Task: estimate the B2GP-PLYP-D3(BJ)//ωB97X-D3(BJ) result for vapor-phase GeO(OH)2 splitting into neutral GeO(OH) and OH fragments (remark: not checked against measurements).
Answer: bond dissociation energy (BDE) at 0 K 4.10 eV

Q: What does ωB97M-V//ωB97X-D3(BJ) give for vapor-phase IrBr(CO)2 splitting into neutral IrBr(CO) and CO fragments (remark: not checked against measurements; includes a large, rough spin-orbit shift)?
A: The bond dissociation energy (BDE) at 0 K is 2.24 eV.